| crystal | system | functional | remark | TS Mo···F distance (bond cleavage) [Å] | imaginary frequency of the transition state (magnitude, rigid slab) [cm-1] | q_Bader(ads) at the TS [e] | ZPVE correction to the forward barrier height [eV] |
|---|---|---|---|---|---|---|---|
| MoO2F2* → MoO2F* + F* on Mo(110) precovered with 10.7 CO/nm² | 1.12 nm² of surface per periodic cell | rev-vdW-DF2 | the barrier may be too high, as the path starts above the reactants' lowest state; the layer rearranges into a higher form than its reference, and a lower one may exist | 2.23 | 98 | -1.35 | -0.01 |